We ran r2SCAN on Bi$_\text{Zr}$ (site 2 of 4) in ordered Hf$_{0.125}$Zr$_{0.875}$N (space group C2/m) (sublattice concentration 1/14) and found that its density of states within about 0.4 eV of the Fermi level is 0.328 states/eV per atom. When V$_\text{Ge}^{×}$ (next to 6 Fe and 3 Hf) in HfFeGe (space group P31m) (cell size N$_{atoms}$ = 27) is calculated with r2SCAN, the density of states within about 0.4 eV of the Fermi level is 0.568 states/eV per atom, the spin polarisation near the Fermi level is -33.63 %, the net spin moment of the cell is 16.8 μB and the largest spin moment on one atom is 2.291 μB. We ran RPBE on Fe$_2$CoPt$_2$Mn$_3$ (space group C2/m) and found that its density of states within about 0.4 eV of the Fermi level is 1.122 states/eV per atom, its spin polarisation near the Fermi level is -28.77 % and its largest spin moment on one atom is 3.362 μB. When V$_\text{Hf}^{×}$ in HfMoCN (space group P3m1) (cell size N$_{atoms}$ = 36) is calculated with PBEsol, the density of states within about 0.4 eV of the Fermi level is 0.327 states/eV per atom. We ran r2SCAN on Co$_4$HfZrSi$_4$ (space group P4/mmm) and found that its density of states within about 0.4 eV of the Fermi level is 0.528 states/eV per atom. We ran PW91 on Pd substituting for Ni in Al3Ni2 (space group R-3m) (25% Pd) and found that its density of states within about 0.4 eV of the Fermi level is 0.633 states/eV per atom. When AlGaCO (space group Pm) is calculated with revPBE+D3, the density of states within about 0.4 eV of the Fermi level is 0.103 states/eV per atom. When fcc indium is calculated with LDA, the density of states within about 0.4 eV of the Fermi level is 0.460 states/eV per atom. When Re$_2$N (space group P6$_3$/mmc) is calculated with PBEsol, the density of states within about 0.4 eV of the Fermi level is 0.388 states/eV per atom. When Ti3Pd5 (space group P4/mmm) is calculated with r2SCAN, the density of states within about 0.4 eV of the Fermi level is 0.710 states/eV per atom. We ran PBE on Hf substituting for Zr in Zr3TaC4 (space group Pm-3m) (1 in 12) and found that its density of states within about 0.4 eV of the Fermi level is 0.231 states/eV per atom. When V$_\text{Ti}^{×}$ in TiPdSi$_2$ (space group Pmc2$_1$) (cell size N$_{atoms}$ = 32) is calculated with PBEsol, the density of states within about 0.4 eV of the Fermi level is 0.469 states/eV per atom. When Ta$_3$Nb$_3$C$_4$N$_2$ (space group C2) is calculated with LDA, the density of states within about 0.4 eV of the Fermi level is 0.431 states/eV per atom. When Sn$_\text{Al}$ (next to 6 Al and 6 Cu) in η2-AlCu (space group C2/m) (6.67% Sn doping) is calculated with PBEsol, the density of states within about 0.4 eV of the Fermi level is 0.211 states/eV per atom. When Zn$_\text{Co}$ in CoNiAl$_2$ (space group P4/mmm) (sublattice concentration 1/8) is calculated with PBEsol, the density of states within about 0.4 eV of the Fermi level is 0.493 states/eV per atom, the spin polarisation near the Fermi level is -0.11 %, the net spin moment of the cell is 2.323 μB and the largest spin moment on one atom is 0.477 μB. When CuAl2-type chromium diantimonide is calculated with r2SCAN, the density of states within about 0.4 eV of the Fermi level is 0.585 states/eV per atom, the spin polarisation near the Fermi level is 17.77 % and the largest spin moment on one atom is 3.315 μB. In the lab, CrSb2 (marcasite/loellingite type, Pnnm) shows an ordered moment of 1.94 μB (for Cr, 4 K, neutron diffraction). When ordered PdTe$_{1.25}$Se$_{0.75}$ (space group R3) is calculated with r2SCAN, the density of states within about 0.4 eV of the Fermi level is 0.549 states/eV per atom and the energy of mixing from PdTe2 and PdSe2 in the Pa-3 structure is 5.346 meV/atom. We ran LAK on Sb$_\text{Nb}$ in niobium monoxide (NbO) (space group Pm$\bar{3}$m) (16.7% Sb doping) and found that its density of states within about 0.4 eV of the Fermi level is 0.298 states/eV per atom. We ran r2SCAN on Ge$_\text{Si}$ (site 1 of 4) in TaSi$_4$C$_5$ (space group P3m1) (sublattice concentration 1/16) (remark: doubtful: the average over energy may be far from the value at the Fermi level itself, and can even change the other way) and found that its density of states within about 0.4 eV of the Fermi level is 0.166 states/eV per atom. When HfMoN$_2$ (space group P$\bar{6}$) is calculated with PBEsol, the density of states within about 0.4 eV of the Fermi level is 0.207 states/eV per atom. We ran AM05 on TiMo$_3$C$_3$N (space group P3m1) and found that its density of states within about 0.4 eV of the Fermi level is 0.506 states/eV per atom. When B$_\text{C}$ (site 2 of 2) in Si$_2$CGe (space group P3m1) (sublattice concentration 1/8) is calculated with r2SCAN, the density of states within about 0.4 eV of the Fermi level is 0.088 states/eV per atom. We ran r2SCAN+rVV10 on P$_\text{Ge}$ in ordered Si$_{1.5}$Ge$_{0.5}$C (space group I$\bar{4}$m2) (sublattice concentration 1/5) and found that its density of states within about 0.4 eV of the Fermi level is 0.102 states/eV per atom. We ran r2SCAN on H$_\text{i}^{×}$ in HfAl (space group P4/mmm) (cell size N$_{atoms}$ = 32) and found that its density of states within about 0.4 eV of the Fermi level is 0.611 states/eV per atom. We ran SCAN on Hg substituting for Al in Li2PdAl (space group F-43m) (1 in 8) and found that its density of states within about 0.4 eV of the Fermi level is 0.363 states/eV per atom. When Nb substituting for Mo in WMoC2 (space group Pmm2) (25% Nb) is calculated with PBEsol, the density of states within about 0.4 eV of the Fermi level is 0.266 states/eV per atom. When NiAl$_7$ (space group P$\bar{1}$) is calculated with PBE, the density of states within about 0.4 eV of the Fermi level is 0.406 states/eV per atom. We ran PBE on a neutral Al-on-Rh antisite in RhAl3 (space group Pm-3m) (32-atom cell) and found that its density of states within about 0.4 eV of the Fermi level is 0.323 states/eV per atom. We ran PBEsol on Ti substituting for Hf (next to 6 N) in Hf4CN3 (space group Pm-3m) (1 in 16) and found that its density of states within about 0.4 eV of the Fermi level is 0.288 states/eV per atom. We ran r2SCAN on WC-type niobium nitride (space group P$\bar{6}$m2) (remark: doubtful) and found that its density of states within about 0.4 eV of the Fermi level is 0.097 states/eV per atom. We ran PBE+D3(BJ) on V$_\text{Zr}^{×}$ in zirconium triselenide (ZrSe$_3$) (space group P2$_1$/m) (cell size N$_{atoms}$ = 32) and found that its density of states within about 0.4 eV of the Fermi level is 0.329 states/eV per atom. When Al$_\text{Si}^{×}$ in SrAlSi (space group P$\bar{6}$m2) (cell size N$_{atoms}$ = 24) is calculated with PBE, the density of states within about 0.4 eV of the Fermi level is 0.378 states/eV per atom.